IrTi₃ (space group Immm); RPA@PBEsol (remark: doubtful: it includes the strain energy of another functional's geometry); ΔE relative to Pm3̄n -1.17 meV/atom
Ta (space group Fm-3m); AM05 (remark: doubtful: it includes the strain energy of another functional's geometry); ΔE relative to Pm3̄n 228.4 meV/atom